Relaxed structures from a DFT study of interstitial F at the Si core of the 30° Shockley partial in SiC (F-43m)

They can include metastable forms and reference structures, such as a clean host or a free molecule. Learned potentials proposed many of the starting structures, and made any amorphous part.

The defect in the perfect supercell (C288FSi288, net moment 1 μB), relaxed in r2SCAN:
577
Lattice="16.0065 -15.0911 0 16.0065 15.0911 0 0 0 12.3218" pbc="T T T"
C 16.007 1.883 -0.001
Si 12.452 2.504 0.001
C 12.453 4.387 0.007
C 17.786 4.399 0.002
Si 14.23 5.024 0.007
Si 19.563 5.03 -0.001
C 14.231 6.912 0.013
C 19.565 6.916 0.001
Si 10.713 7.45 0.043
Si 16.011 7.544 0.008
Si 21.343 7.546 -0.001
C 16.019 9.431 0.008
C 21.344 9.432 -0.001
Si 12.551 10.05 0.044
Si 17.794 10.06 0.002
C 17.789 11.947 -0.001
C 11.017 9.185 0.412
Si 15.116 -12.578 1.537
C 15.116 -10.692 1.536
C 20.452 -10.692 1.536
Si 11.558 -10.062 1.536
Si 16.894 -10.063 1.536
C 11.558 -8.176 1.537
C 16.893 -8.177 1.535
C 22.231 -8.18 1.534
Si 8.002 -7.545 1.538
Si 13.336 -7.548 1.536
Si 18.671 -7.548 1.534
C 8.003 -5.66 1.538
C 13.335 -5.662 1.536
C 18.668 -5.662 1.533
Si 9.781 -5.032 1.537
Si 15.113 -5.034 1.534
Si 20.447 -5.033 1.531
C 4.448 -3.144 1.539
C 9.781 -3.146 1.537
C 15.115 -3.148 1.534
C 20.452 -3.146 1.528
Si 6.226 -2.516 1.538
Si 11.559 -2.519 1.536
Si 16.893 -2.518 1.532
Si 22.235 -2.52 1.524
Si 27.569 -2.52 1.545
C 0.891 -0.629 1.538
C 6.225 -0.63 1.537
C 11.56 -0.634 1.537
C 16.894 -0.632 1.535
C 22.231 -0.631 1.529
C 27.57 -0.629 1.534
Si 2.669 0 1.538
Si 8.003 -0.003 1.537
Si 13.339 -0.007 1.538
Si 18.672 -0.002 1.532
Si 24.008 0.003 1.532
Si 29.345 -0.001 1.537
C 2.667 1.885 1.537
C 8.002 1.883 1.537
C 13.34 1.877 1.542
C 18.673 1.885 1.536
C 24.007 1.89 1.534
C 29.345 1.885 1.536
Si 4.446 2.514 1.537
Si 9.781 2.508 1.538
Si 15.118 2.51 1.541
Si 20.451 2.515 1.534
Si 25.786 2.516 1.535
C 9.783 4.394 1.539
C 15.119 4.396 1.546
C 20.452 4.402 1.538
C 25.786 4.402 1.536
Si 6.224 5.028 1.536
Si 16.897 5.028 1.543
Si 22.23 5.032 1.537
C 16.899 6.914 1.547
C 22.231 6.918 1.539
Si 8.006 7.542 1.544
Si 18.677 7.545 1.543
C 18.681 9.431 1.543
Si 20.457 10.061 1.54
C 15.123 11.947 1.54
Si 16.9 12.577 1.539
C 24.011 -5.682 1.561
Si 25.848 -5.075 1.631
C 25.807 -3.14 1.562
Si 11.574 4.987 1.567
C 11.59 6.847 1.599
Si 13.355 7.532 1.567
C 13.413 9.424 1.599
Si 15.161 10.059 1.568
C 16.006 -13.207 3.077
Si 17.784 -12.578 3.077
C 12.448 -10.691 3.076
C 17.784 -10.692 3.076
Si 14.226 -10.063 3.076
Si 19.562 -10.063 3.076
C 8.891 -8.174 3.077
C 14.225 -8.177 3.076
C 19.561 -8.177 3.074
Si 10.669 -7.547 3.077
Si 16.003 -7.548 3.075
Si 21.34 -7.547 3.073
C 10.669 -5.661 3.077
C 16.001 -5.662 3.074
C 21.335 -5.661 3.072
Si 7.115 -5.031 3.078
Si 12.446 -5.033 3.075
Si 17.778 -5.033 3.071
Si 23.119 -5.039 3.074
C 28.465 -3.151 3.084
C 7.115 -3.145 3.078
C 12.447 -3.148 3.076
C 17.781 -3.146 3.071
C 23.122 -3.147 3.067
Si 3.56 -2.515 3.079
Si 8.893 -2.517 3.077
Si 14.226 -2.52 3.075
Si 19.56 -2.516 3.067
Si 24.904 -2.514 3.074
C 3.558 -0.629 3.078
C 8.892 -0.632 3.078
C 14.227 -0.634 3.078
C 19.56 -0.63 3.071
C 24.895 -0.625 3.073
C 30.236 -0.632 3.078
Si 0 -0.002 3.078
Si 5.336 -0.001 3.078
Si 10.671 -0.005 3.078
Si 16.005 -0.003 3.076
Si 21.339 0 3.068
Si 26.676 -0.002 3.073
C 5.336 1.885 3.077
C 10.672 1.88 3.079
C 16.006 1.883 3.08
C 21.339 1.887 3.073
C 26.676 1.886 3.075
Si 7.114 2.513 3.078
Si 12.455 2.497 3.089
Si 17.784 2.514 3.077
Si 23.117 2.519 3.073
Si 28.454 2.513 3.076
C 7.115 4.399 3.078
C 12.462 4.372 3.102
C 17.785 4.4 3.082
C 23.118 4.404 3.076
Si 8.896 5.024 3.081
Si 14.235 5.019 3.093
Si 19.563 5.031 3.079
Si 24.897 5.031 3.076
C 8.9 6.907 3.083
C 14.242 6.905 3.103
C 19.565 6.917 3.082
Si 10.684 7.525 3.114
Si 16.018 7.541 3.094
Si 21.343 7.547 3.079
C 16.036 9.428 3.103
C 21.345 9.433 3.08
Si 12.471 10.052 3.115
Si 17.802 10.06 3.09
C 17.79 11.947 3.08
Si 14.233 12.572 3.082
C 10.696 9.412 3.182
Si 15.116 -12.578 4.617
C 15.115 -10.692 4.617
C 20.452 -10.691 4.616
Si 11.558 -10.062 4.616
Si 16.893 -10.063 4.616
C 11.557 -8.176 4.617
C 16.892 -8.177 4.615
C 22.231 -8.175 4.615
Si 8.003 -7.545 4.618
Si 13.335 -7.548 4.616
Si 18.67 -7.547 4.613
C 8.004 -5.659 4.618
C 13.334 -5.662 4.615
C 18.665 -5.661 4.611
C 24.008 -5.661 4.618
Si 9.781 -5.032 4.617
Si 15.11 -5.034 4.613
Si 20.442 -5.03 4.605
C 4.449 -3.144 4.62
C 9.781 -3.146 4.617
C 15.113 -3.148 4.614
C 20.445 -3.143 4.606
C 25.787 -3.145 4.619
Si 6.227 -2.516 4.619
Si 11.559 -2.519 4.617
Si 16.89 -2.517 4.611
Si 22.225 -2.513 4.599
Si 27.567 -2.519 4.617
C 0.89 -0.631 4.619
C 6.225 -0.63 4.618
C 11.56 -0.634 4.618
C 16.893 -0.631 4.614
C 22.225 -0.626 4.607
C 27.565 -0.631 4.616
Si 2.669 -0.001 4.618
Si 8.004 -0.002 4.618
Si 13.34 -0.009 4.621
Si 18.67 0 4.611
Si 24.003 0.007 4.606
Si 29.344 -0.003 4.617
C 2.667 1.885 4.617
C 8.004 1.884 4.618
C 13.343 1.873 4.627
C 18.672 1.886 4.616
C 24.005 1.892 4.612
C 29.344 1.884 4.617
Si 4.446 2.514 4.617
Si 9.784 2.509 4.62
Si 15.12 2.508 4.624
Si 20.449 2.517 4.613
Si 25.785 2.516 4.614
C 9.786 4.394 4.622
C 15.123 4.393 4.631
C 20.452 4.403 4.617
C 25.786 4.402 4.616
Si 6.225 5.029 4.616
Si 11.568 5.016 4.634
Si 16.9 5.026 4.626
Si 22.229 5.035 4.615
C 11.572 6.9 4.65
C 16.903 6.912 4.631
C 22.231 6.92 4.618
Si 8.005 7.543 4.617
Si 13.349 7.537 4.64
Si 18.68 7.544 4.625
C 13.357 9.424 4.65
C 18.686 9.431 4.629
Si 15.132 10.056 4.635
Si 20.46 10.061 4.623
C 15.123 11.944 4.623
Si 16.9 12.574 4.621
Si 25.789 -5.033 4.659
C 21.328 -5.658 6.146
Si 17.768 -5.032 6.146
Si 23.105 -5.026 6.135
C 17.776 -3.146 6.149
C 23.109 -3.139 6.14
Si 19.552 -2.512 6.143
Si 24.887 -2.506 6.135
C 19.556 -0.627 6.149
C 24.89 -0.619 6.146
Si 21.332 0.006 6.144
Si 23.113 2.528 6.148
C 16.005 -13.207 6.157
Si 17.784 -12.578 6.157
C 12.447 -10.691 6.157
C 17.783 -10.692 6.156
Si 14.225 -10.063 6.156
Si 19.561 -10.062 6.156
C 8.891 -8.173 6.157
C 14.224 -8.178 6.156
C 19.559 -8.176 6.154
Si 10.669 -7.546 6.157
Si 16.001 -7.549 6.154
Si 21.336 -7.545 6.151
C 10.669 -5.661 6.157
C 15.995 -5.663 6.152
Si 7.117 -5.03 6.16
Si 12.447 -5.033 6.156
C 7.115 -3.145 6.159
C 12.448 -3.148 6.157
C 28.458 -3.147 6.16
Si 3.56 -2.516 6.16
Si 8.893 -2.517 6.158
Si 14.227 -2.521 6.156
C 3.558 -0.63 6.159
C 8.893 -0.631 6.158
C 14.229 -0.637 6.159
C 30.234 -0.631 6.158
Si 0 -0.002 6.158
Si 5.336 -0.001 6.158
Si 10.672 -0.005 6.159
Si 16.006 -0.005 6.157
Si 26.672 0.002 6.152
C 5.336 1.885 6.158
C 10.673 1.881 6.16
C 16.008 1.881 6.162
C 21.337 1.892 6.151
C 26.674 1.888 6.155
Si 7.114 2.513 6.158
Si 12.453 2.506 6.165
Si 17.786 2.512 6.159
Si 28.454 2.514 6.156
C 7.114 4.4 6.158
C 12.455 4.392 6.173
C 17.788 4.398 6.164
C 23.117 4.41 6.154
Si 8.894 5.026 6.159
Si 14.233 5.024 6.171
Si 19.565 5.029 6.16
Si 24.897 5.033 6.156
C 8.894 6.913 6.159
C 14.234 6.91 6.179
C 19.568 6.915 6.164
Si 10.675 7.537 6.179
Si 16.013 7.541 6.171
Si 21.344 7.547 6.16
C 10.676 9.426 6.194
C 16.015 9.428 6.174
C 21.347 9.432 6.162
Si 12.457 10.058 6.179
Si 17.792 10.059 6.167
C 17.789 11.945 6.161
Si 14.231 12.573 6.16
Si 15.115 -12.578 7.697
C 15.114 -10.693 7.697
C 20.451 -10.691 7.697
Si 11.558 -10.06 7.697
Si 16.892 -10.064 7.696
C 11.558 -8.175 7.697
C 16.889 -8.178 7.695
C 22.226 -8.174 7.694
Si 8.003 -7.545 7.699
Si 13.336 -7.548 7.697
Si 18.664 -7.548 7.692
Si 24.004 -7.547 7.69
C 8.005 -5.659 7.699
C 13.335 -5.662 7.696
C 18.648 -5.662 7.683
C 23.991 -5.656 7.67
Si 9.782 -5.032 7.698
Si 15.112 -5.034 7.695
Si 20.414 -5.028 7.671
Si 25.767 -5.018 7.68
C 4.449 -3.145 7.7
C 9.782 -3.146 7.698
C 15.114 -3.149 7.696
C 20.435 -3.141 7.681
C 25.777 -3.131 7.67
Si 6.226 -2.516 7.699
Si 11.56 -2.519 7.698
Si 16.891 -2.518 7.693
Si 22.208 -2.502 7.671
Si 27.564 -2.512 7.69
C 0.89 -0.631 7.699
C 6.225 -0.63 7.698
C 11.561 -0.633 7.699
C 16.894 -0.632 7.697
C 22.219 -0.617 7.681
C 27.562 -0.627 7.695
Si 2.668 -0.001 7.698
Si 8.004 -0.002 7.698
Si 13.34 -0.007 7.699
Si 18.671 -0.001 7.694
Si 23.992 0.032 7.672
Si 29.343 -0.001 7.697
C 2.667 1.885 7.698
C 8.004 1.884 7.698
C 13.342 1.878 7.703
C 18.674 1.885 7.698
C 24 1.909 7.684
C 29.343 1.885 7.697
Si 4.446 2.514 7.697
Si 9.784 2.51 7.699
Si 15.12 2.509 7.703
Si 20.451 2.516 7.695
Si 25.784 2.522 7.693
C 9.784 4.396 7.7
C 15.122 4.395 7.708
C 20.453 4.402 7.7
C 25.786 4.406 7.696
Si 6.223 5.029 7.696
Si 11.563 5.024 7.711
Si 16.899 5.026 7.705
Si 22.23 5.034 7.698
C 11.561 6.916 7.723
C 16.902 6.912 7.708
C 22.232 6.919 7.7
Si 13.342 7.541 7.717
Si 18.679 7.544 7.704
C 13.337 9.429 7.723
C 18.681 9.43 7.704
Si 15.122 10.058 7.711
Si 20.458 10.06 7.701
C 15.121 11.944 7.701
Si 16.899 12.574 7.7
C 16.005 -13.207 9.238
Si 17.783 -12.579 9.238
C 12.448 -10.689 9.237
C 17.781 -10.693 9.237
Si 14.226 -10.062 9.237
Si 19.559 -10.065 9.236
C 8.892 -8.173 9.239
C 14.225 -8.177 9.237
C 19.552 -8.179 9.233
Si 10.67 -7.546 9.238
Si 16.002 -7.549 9.236
Si 21.326 -7.548 9.229
C 10.67 -5.661 9.238
C 15.999 -5.663 9.235
C 21.278 -5.66 9.202
Si 7.116 -5.031 9.239
Si 12.447 -5.033 9.237
Si 17.774 -5.033 9.232
Si 23.026 -5.027 9.158
C 7.115 -3.145 9.239
C 12.448 -3.147 9.238
C 17.779 -3.147 9.233
C 23.096 -3.13 9.201
C 28.46 -3.142 9.23
Si 3.559 -2.516 9.24
Si 8.893 -2.517 9.238
Si 14.227 -2.52 9.237
Si 19.556 -2.516 9.229
Si 24.861 -2.43 9.158
C 3.557 -0.63 9.239
C 8.893 -0.631 9.238
C 14.229 -0.635 9.239
C 19.56 -0.629 9.233
C 24.875 -0.571 9.203
C 30.234 -0.63 9.238
Si 0 -0.002 9.238
Si 5.336 -0.001 9.238
Si 10.672 -0.004 9.239
Si 16.006 -0.004 9.238
Si 21.337 0.003 9.23
Si 26.671 0.013 9.23
C 5.335 1.885 9.238
C 10.672 1.882 9.24
C 16.008 1.882 9.242
C 21.34 1.889 9.235
C 26.675 1.895 9.234
Si 7.114 2.513 9.238
Si 12.453 2.505 9.242
Si 17.785 2.512 9.24
Si 23.116 2.523 9.234
Si 28.455 2.517 9.237
C 7.113 4.399 9.237
C 12.455 4.39 9.245
C 17.787 4.399 9.244
C 23.118 4.407 9.238
Si 8.893 5.022 9.237
Si 14.232 5.024 9.247
Si 19.564 5.029 9.241
Si 24.898 5.033 9.238
C 8.89 6.909 9.23
C 19.566 6.915 9.244
Si 16.012 7.541 9.248
Si 21.343 7.546 9.241
C 16.017 9.428 9.246
C 21.345 9.432 9.241
Si 17.793 10.059 9.243
C 17.788 11.945 9.241
Si 14.233 12.576 9.238
C 14.234 6.911 9.252
Si 10.662 7.532 9.264
C 10.66 9.437 9.271
Si 12.457 10.07 9.265
Si 25.543 -4.859 10.484
C 23.875 -5.679 10.647
C 25.76 -3.013 10.647
Si 23.995 -7.549 10.75
Si 15.116 -12.577 10.778
C 15.115 -10.691 10.777
C 20.449 -10.693 10.777
Si 11.559 -10.061 10.778
Si 16.893 -10.063 10.777
C 11.558 -8.175 10.778
C 16.891 -8.178 10.776
C 22.22 -8.18 10.772
Si 8.003 -7.545 10.779
Si 13.336 -7.548 10.778
Si 18.668 -7.549 10.776
C 8.004 -5.66 10.78
C 13.336 -5.662 10.777
C 18.662 -5.663 10.774
Si 9.781 -5.032 10.778
Si 15.113 -5.034 10.777
Si 20.436 -5.032 10.768
C 4.448 -3.145 10.78
C 9.781 -3.146 10.778
C 15.115 -3.148 10.777
C 20.448 -3.146 10.768
Si 6.226 -2.516 10.779
Si 11.56 -2.519 10.778
Si 16.893 -2.518 10.775
Si 22.227 -2.515 10.763
Si 27.562 -2.504 10.75
C 0.89 -0.63 10.779
C 6.225 -0.63 10.779
C 11.56 -0.633 10.779
C 16.895 -0.632 10.777
C 22.228 -0.627 10.769
C 27.566 -0.62 10.773
Si 2.668 -0.002 10.779
Si 8.003 -0.002 10.778
Si 13.339 -0.006 10.779
Si 18.673 -0.002 10.775
Si 24.002 0.013 10.769
Si 29.345 0.003 10.777
C 2.666 1.884 10.778
C 8.003 1.884 10.778
C 13.341 1.878 10.782
C 18.674 1.884 10.779
C 24.006 1.896 10.775
C 29.345 1.888 10.777
Si 4.445 2.513 10.778
Si 9.782 2.51 10.78
Si 15.118 2.51 10.782
Si 20.452 2.515 10.777
Si 25.786 2.519 10.777
C 9.783 4.396 10.779
C 15.119 4.397 10.787
C 20.453 4.401 10.78
C 25.787 4.404 10.778
Si 6.22 5.027 10.777
Si 11.567 5.012 10.784
Si 16.897 5.027 10.785
Si 22.23 5.032 10.779
C 11.57 6.895 10.788
C 16.899 6.914 10.788
C 22.231 6.918 10.781
Si 13.346 7.539 10.794
Si 18.677 7.544 10.784
C 13.36 9.428 10.788
C 18.68 9.431 10.783
Si 15.135 10.058 10.784
Si 20.457 10.06 10.781
C 15.12 11.945 10.78
Si 16.899 12.575 10.781
F 25.412 -4.767 12.116
C 16.005 -13.207 12.318
Si 17.784 -12.578 12.318
C 12.448 -10.69 12.318
C 17.783 -10.693 12.318
Si 14.226 -10.063 12.318
Si 19.561 -10.064 12.317
C 8.891 -8.174 12.319
C 14.225 -8.177 12.318
C 19.559 -8.178 12.316
Si 21.337 -7.551 12.316
Si 10.669 -7.547 12.319
Si 16.003 -7.548 12.317
C 10.669 -5.661 12.318
C 16.001 -5.662 12.317
C 21.328 -5.665 12.311
Si 7.115 -5.031 12.32
Si 12.447 -5.033 12.318
Si 17.778 -5.033 12.315
Si 23.106 -5.045 12.302
C 28.444 -3.153 12.31
C 7.115 -3.145 12.319
C 12.448 -3.147 12.318
C 17.782 -3.147 12.314
C 23.124 -3.149 12.3
Si 3.56 -2.515 12.32
Si 8.893 -2.517 12.319
Si 14.226 -2.52 12.317
Si 19.561 -2.518 12.312
Si 24.905 -2.5 12.303
C 3.558 -0.629 12.319
C 8.892 -0.632 12.319
C 14.228 -0.634 12.319
C 19.562 -0.631 12.314
C 24.897 -0.617 12.312
C 30.233 -0.631 12.318
Si 0 -0.002 12.319
Si 5.336 -0.001 12.319
Si 10.671 -0.005 12.319
Si 16.006 -0.004 12.318
Si 21.341 -0.001 12.313
Si 26.678 0.003 12.317
C 5.335 1.885 12.318
C 10.672 1.881 12.32
C 21.34 1.886 12.316
C 26.677 1.889 12.317
Si 7.114 2.513 12.319
Si 17.784 2.513 12.32
Si 23.118 2.519 12.317
Si 28.455 2.515 12.318
C 7.114 4.4 12.317
C 23.119 4.404 12.319
Si 8.892 5.03 12.317
Si 24.897 5.031 12.319
C 8.895 6.929 12.309
Si 14.226 12.574 12.318
